Simulation summary

tetragonal Li2MnCoP2 in P-4m2, tetragonal; DFT-PBE; lattice parameter along the a axis 3.705 Å; length of lattice vector c 5.881 Å; calculated density 3.902 g/cm3; average nearest-neighbor distance ⟨dNN⟩ 2.353 Å
trigonal GeSi3O8 in P3, trigonal; DFT (r2SCAN); lattice parameter along the a axis 5.065 Å; length of lattice vector c 8.725 Å; calculated density 2.440 g/cm3; average nearest-neighbor distance ⟨dNN⟩ 1.618 Å
hexagonal CaVIn9 in P63/mmc, hexagonal; DFT-PBE; lattice parameter along the a axis 8.444 Å; length of lattice vector c 9.488 Å
MgZnO2 in P3m1, at 5 GPa; DFT-PBEsol; lattice parameter along the a axis 3.237 Å; length of lattice vector c 5.046 Å; calculated density 4.413 g/cm3; average nearest-neighbor distance ⟨dNN⟩ 1.951 Å; distance from zinc to the closest atom in its first coordination shell 1.960 Å; longest Zn–neighbour distance in the first coordination sphere 1.963 Å